DFT results

[DFT-HSE06] sphalerite-type cadmium telluride: theoretical Eg = 1.37 eV [expt.: band gap = 1.45 eV (cubic)]
[DFT-PBEsol] In2YAl3N6 (Cm): theoretical Eg = 1.48 eV
[HSEsol] orthorhombic SnPbCd2S4 (Cmmm): theoretical Eg = 0.00 eV
[DFT-PBEsol] monoclinic WSnO5 (Pm): theoretical Eg = 0.54 eV
[mBJ] orthorhombic AlIn2As2Sb (Imm2), applied [010]–[001] shear of +1.5%: theoretical Eg = 0.54 eV
[DFT-PBEsol] YInAl2N4 (Pmm2): theoretical Eg = 1.23 eV
[DFT-PBE] trigonal InCuPd (P3m1), keeping the AuCuIn lattice: theoretical Eg = 0.00 eV
[HSE06@PBE] BiSbS3, sheet, -1.5% uniaxial strain in its plane, at right angles to a shortest lattice vector: theoretical Eg = 1.41 eV
[HSE06+D4] monoclinic Zn7MgO8 (Pm), -1.6% [010] uniaxial strain: theoretical Eg = 2.64 eV
[SCAN] tetragonal AlAsS2Se2 (P-4), -2% [110] uniaxial strain: theoretical Eg = 1.42 eV
[HSE06@PBE] HfSiO4 (F-43m), +2% biaxial strain in the (111) plane: theoretical Eg = 6.30 eV [expt.: unstrained HfSiO4 (amorphous): band gap = 6.0 eV]
[HSE06+D3(BJ)] rhombohedral Al2PAs (R3m), keeping the Ga2PAs lattice: theoretical Eg = 2.04 eV